The etch step (*Si)GeCl3 + *Si-Cl → *Si-*Si + GeCl4(g), where the two that stay were already bonded before the step (GeCl4 leaving, with a neighbour's Cl; once the site has reacted with 2 Cl2) on Si<sub>0.5</sub>Ge<sub>0.5</sub>(100) 2×1 with a single Cl bonded to each dimer atom (1.22 nm² cell, Ge site starting with 2.17, 2.17 and 2.17 Å bonds to Cl and one 2.52 Å bond to Si) was studied in transition-state theory on HSE06-D3(BJ)//r2SCAN+rVV10 (remark: r2SCAN+rVV10 missed its lab check on barriers; a lower path may exist; includes the strain of a crowded layer; one random arrangement of the alloy), where its log10 of the first-order rate constant k (s⁻¹) for crossing the barrier at 25 °C equals 3.7, its log10 of the first-order rate constant k (s⁻¹) for crossing the barrier at 250 °C equals 8.5 and its log10 of the first-order rate constant k (s⁻¹) for crossing the barrier at 600 °C equals 11.0.
Within transition-state theory on rev-vdW-DF2//r2SCAN+rVV10, the reaction SiH3* + H* → SiH2* + H2(g) (elimination from an adsorbed fragment; the group's H leaves with the other site's H, and its Si atom bonds to that site) at neighbouring atoms of two dimers in one row (Si-SiH3 and Si-H) on H-terminated Si(001)-(2×1) except at the reaction site (periodic surface cell, 2.36 nm²) (remark: not checked against measurements) is found to have a base-10 logarithm of the barrier-crossing rate constant in s⁻¹ at 400 °C of -9.0, a base-10 logarithm of the barrier-crossing rate constant in s⁻¹ at 600 °C of -4.0, a base-10 logarithm of the barrier-crossing rate constant in s⁻¹ at 800 °C of -0.8 and a base-10 logarithm of the barrier-crossing rate constant in s⁻¹ at 1000 °C of 1.3.
Within transition-state theory on rev-vdW-DF2//r2SCAN+rVV10, the reaction O-H* + SiHCl3 → O-SiCl3* + H2 (first ligand exchange) on low-cristobalite SiO<sub>2</sub>(101) carrying 4.9 single (Q³) SiOH groups per 100 Å² (slab area 1.63 nm² per cell) (remark: r2SCAN+rVV10 missed its lab check on barriers) is found to have a base-10 logarithm of the forward reaction rate constant (s⁻¹) from the adsorbed complex at 300 °C of -0.1 and a base-10 logarithm of the forward reaction rate constant (s⁻¹) from the adsorbed complex at 400 °C of 1.6.
The reaction Hf-N-H* + AlMe3 → Hf-N-AlMe2* + CH4 (next cycle's ligand exchange; following N-H* + HfCl4 → N-HfCl3* + HCl and then N-HfCl3* + NH3 → N-HfCl2(NH2)* + HCl and then N-HfCl2(NH2)* + NH3 → N-HfCl(NH2)2* + HCl and then N-HfCl(NH2)2* + NH3 → N-Hf(NH2)3* + HCl; the grafted Hf is bonded to one N and two NH2 of the surface) on β-phase Si<sub>3</sub>N<sub>4</sub>(0001) with surface group densities of 6.0 nm⁻² (NH<sub>2</sub>) and 6.0 nm⁻² (NH) (periodic surface cell, 1.50 nm²) was studied in transition-state theory on r2SCAN+rVV10 (remark: this method missed its lab check on barriers), where its log10 of the surface reaction rate constant in s⁻¹, starting from the adsorbed state, at 100 °C equals -3.4, its log10 of the surface reaction rate constant in s⁻¹, starting from the adsorbed state, at 200 °C equals -0.1, its log10 of the surface reaction rate constant in s⁻¹, starting from the adsorbed state, at 300 °C equals 2.1 and its log10 of the surface reaction rate constant in s⁻¹, starting from the adsorbed state, at 400 °C equals 3.6.